{"formula": "Ca4H6O", "sg": "#137", "xc": "HSE06", "calculated smallest direct gap [eV]": 4.18, "calculated band gap with SOC [eV]": 4.18}
{"formula": "NaTlNpS3", "sg": "#11", "xc": "r2SCAN+rVV10", "electron band mass [m₀]": 8.70}